Computed values

## Sc3CaO5 (space group Cmcm)
derived from the RPA on formation and cohesion (on r²SCAN's orbitals) results
RPA formation energy per O atom: -6.38 eV

## rhombohedral LaAlO3 (space group R-3c)
derived from the RPA on formation and cohesion (on r²SCAN's orbitals) results
RPA formation energy per O atom: -6.07 eV

## BeSrO2 (space group P3_121)
derived from the RPA on formation and cohesion (on r²SCAN's orbitals) results
RPA formation energy per O atom: -6.03 eV

## HfYLaSrO6 (space group P2_1)
derived from the RPA on formation and cohesion (on r²SCAN's orbitals) results
RPA formation energy per O atom: -6.18 eV